First-principles data

Within rVV10, ReWNb2S8 [Pmm2] is found to have an average volume per atom of 19.1 Å³/atom.
VCr7 [I4/mmm] (at 4 GPa) was studied in GGA-PBEsol, where its average volume per atom equals 11.2 Å³/atom.
In2SnGeGa2Se6 [Amm2] (+2.25% biaxial strain in the (001) plane) was studied in r²SCAN, where its average volume per atom equals 24.2 Å³/atom.
CrCs3O8 [I-42m] was studied in revTPSS, where its average volume per atom equals 18.4 Å³/atom.